Computed values

Formula	Theory	log10 of the free hole concentration p in cm⁻³	Acceptor ionization energy EA [eV]	log10 of the compensating charge concentration in cm⁻³	Chemical-potential supersaturation [eV]
Li-doped CuInSe₂ (10^18 cm⁻³) grown at 600 °C with an anion share of 1 and a Cu share of 0.8	VASP (PBEsol)	20.88	0.0386	19.88	-0.675